Experiment gives MgTe (phase not stated) a band gap of 3.49 eV. Within r²SCAN+D3(BJ), magnesium telluride (MgTe) in P6422, no. 181 is found to have a computed widest gap near the Fermi level of 2.417 eV and a computed gap between filled and empty levels of 2.417 eV. Within PBE+D3(BJ), a Ge-for-Ga substitution (site 1 of 2) in In2Ga2Se3Te in P3m1, no. 156 (under -3% of biaxial strain in the (0001) plane (on the ordered crystal's own axes), 12.5% Ge) (remark: doubtful: the moment doesn't fit the electron count, so bands are partly filled on this k-mesh) is found to have a net spin moment of the cell of 0.764 μB and a largest spin moment on one atom of 0.065 μB. γ-zirconium monohydride (101) (5.4 Å film) was studied in PBEsol, where its density of states within about 0.2 eV of the Fermi level equals 1.061 states/eV per atom. FeB-type titanium monosilicide (001) in Pnma, no. 62 (10.0 Å film) was studied in PBEsol, where its work function equals 4.1 eV. Within LDA, a Zr-for-Y substitution in y-yttrium disilicate (1 in 8) is found to have a computed widest gap near the Fermi level of 4.755 eV and a computed gap between filled and empty levels of 0.193 eV. ZrSiC2 (11-20) in P63mc, no. 186 (6.7 Å film) was studied in PET-OMAD-S (machine-learned potential), where its surface energy equals 1.4 J/m2. The (100) surface of Pt2Si in I4/mmm (7.9 Å film) was studied in PBEsol, where its density of states within about 0.2 eV of the Fermi level equals 0.563 states/eV per atom. InGa3AlAs5 in Cm was studied in PBE, where its volume equals 25 Å³/atom. rutile vanadium dioxide (001) (7.0 Å film) was studied in r²SCAN (remark: doubtful), where its mean distance to the nearest neighbour equals 1.834 Å, its distance between the film's outermost nuclei equals 5.639 Å and its shortest distance between two atoms equals 1.790 Å. Within PBEsol, a sheet of GeSb2SeTe3 (under +1% of biaxial strain in its plane) is found to have a lattice constant a of 4.167 Å and a height between the outermost atoms of 10.75 Å. Within PBEsol, Co2CuAu3In6 in P2/m, no. 10 (remark: doubtful) is found to have a net magnetic moment of 0.1 μB/atom. Within MACE-MPA-0 (machine-learned potential), 211 MAX phase Nb2AlC is found to have a volume of 15 Å³/atom. A neutral N vacancy (site 8 of 8) in SnGe3Si2N8 in Pm, no. 6 (28-atom cell, from the pure elements) was studied in PBEsol, where its formation energy equals 4.1 eV. A neutral Ga vacancy in GaAl3N4 in Cm, no. 8 (under -2.25% of biaxial strain in the (001) plane ({10-11} on the underlying hexagonal axes), 32-atom cell, from the pure elements) was studied in SevenNet-0 (machine-learned potential), where its formation energy equals 6.3 eV. Within PBEsol, the (11-20) surface of In2PSb in R3m (6.6 Å film) is found to have an ionization energy of 4.9 eV. A (001) film of NiFe (about 9 Å thick ({10-10} on the underlying hexagonal axes)) was studied in PBEsol, where its work function equals 4.6 eV.